Simulation summary

Calculations on NaFe4S2 [P42/mnm] with DFT (r2SCAN) yield a largest local moment of 2.88 μ_B, a saturation magnetization of 1.34 T, a magnitude of the spin polarization at the Fermi level of 60 % and a FM stabilisation energy against the most favourable competing order of 16 meV per magnetic atom.
With r²SCAN+U+rVV10, we obtain for WCl3 [Pm-3m] a crystal density of 4.10 g/cm³ and an energy relative to the most stable decomposition products of 318 meV atom⁻¹.
Calculations on V4C2N [C2] (compare: mixture) with PBE against the same mixture yield a PBE energy relative to the mixture of competing phases of 27 meV atom⁻¹.
Calculations on CuCdPS4 [Pna21] with DFT (r2SCAN) yield a magnetization M of 0.00 μ_B/atom.
With hybrid DFT (HSE06), we obtain for LuHgF3 [Pm-3m] a mean atomic volume of 17.2 Å^3/atom.
Calculations on PdGdAs [R3m] with DFT (r2SCAN) yield a calculated band gap of 0.00 eV.
Calculations on Au2SrO2 [I4_1/amd] with DFT (r2SCAN) yield a formation energy of -1.23 eV/atom.
With r²SCANh, we obtain for Li2CdGeO4 [I-42m] a calculated smallest direct band-gap energy E_g,dir of 3.93 eV, a crystal density of 4.83 g/cm³ and an energy relative to the most stable decomposition products of 12 meV atom⁻¹.